Calculated properties

An N atom (in C6H20AlN3; bonded to H, 2 C and Al) of reacted Al(NMe2)3 (turned into C6H20AlN3 (with H2 from the slab, on O)) on amorphous SiO2 with 4.1 OH per nm² (coverage 0.69 per nm²) was studied in PBEsol ΔSCF on r2SCAN+rVV10 geometries (remark: not checked against measurements; one small patch, and a learned potential made the glass; the surface is metastable, as it has a lower form; other products may be lower), where its core-level N 1s binding-energy shift (relative to N bonded to 2 C and Al in gaseous Al(NMe2)3) equals 3.11 eV.

Ge on Si's site next to a vacancy of Si in β-Si3N4 in P63/m (charge -2, on the N site with 3 Si at 1.73 Å, atom: N with 1 N at 1.49 Å, 1 Si at 1.76 Å and 1 Ge at 1.80 Å, part of the defect) was studied in HSE06 ΔSCF on r2SCAN geometries (remark: such values missed their lab check), where its core-level N 1s binding-energy shift (relative to the mean over N's sites in the perfect crystal) equals 0.21 eV.